Calculated properties

With r2SCAN on r2SCAN+rVV10 geometries, we obtain for a surface Ru atom (bonded to 9 Ru, and to 2 C of the adsorbate; 1.1 Å below the adsorbate-free surface's top heavy atom; one of 2 alike) beside the adsorbed product of the step RuCp2 → Ru(C5H5)* + C5H5* on Ru(0001), with a quarter layer of O in hcp hollows (2×2) (coverage 0.99 per nm²) (remark: the product may have lower forms) an atoms-in-molecules (AIM) charge on Ru in the ground state of 0.09 e and a final-state partial charge on Ru from Bader analysis, including the charge of the core hole of -0.21 e.